{"compound": "AuZn5", "space_group": "P-62m", "system": "(10-10) surface, 4.1 Å film", "method": "r2SCAN", "density of states within about 0.2 eV of the Fermi level [states/eV per atom]": 0.359}